Zn6Ni23FeO30 in Cm, no. 8 by r²SCAN+U -> formation energy -1.31 eV/atom